First-principles data

1. Be₄Cd₂S₅Se (R3m): HSE06 hybrid DFT wavenumber of the lowest-lying optical phonon at the Brillouin zone centre (negative if imaginary) 36.60 cm⁻¹
2. O₅Sr₂W (C2/c), under biaxial strain of +2.4% in the (001) plane: HSE06 hybrid DFT atomic volume 15 Å3/atom
3. ordered Ga₀.₇₅Al₀.₂₅N (I4̄2m), under uniaxial strain of -4.5% in the [001] direction: GFN1-xTB (tight binding) atomic volume 13 Å3/atom
4. O₆RuSrTe (P312), at p = 5 GPa: r2SCAN meta-GGA (remark: without LO-TO splitting) highest-frequency Γ mode without LO–TO splitting 696 cm⁻¹